{"formula": "amorphous form of InGaZnO₄", "case": "H atom (neighbours Zn at 1.89 Å (which has 3 O), In at 2.12 Å (4 O), In at 2.16 Å (4 O), In at 2.17 Å (5 O); nearest O at 2.60 and 2.63 Å) at an O vacancy holding one H (charge 0; as H on metal; the missing O was bonded to 3 In and 1 Zn; nearest metals Zn at 1.8 Å, In at 1.9 Å, In at 2.3 Å, In at 2.3 Å and Ga at 3.5 Å)", "xc": "DFT-r2SCAN", "remark": "not checked against measurements; a learned potential made the glass; it may ionize in a larger cell; this form is never the stable one in HSE06", "isotropic ¹H hyperfine coupling [MHz]": 128, "principal ¹H hyperfine value (smallest in size) [MHz]": 121, "principal ¹H hyperfine value (middle in size) [MHz]": 124, "principal ¹H hyperfine value (largest in size) [MHz]": 139}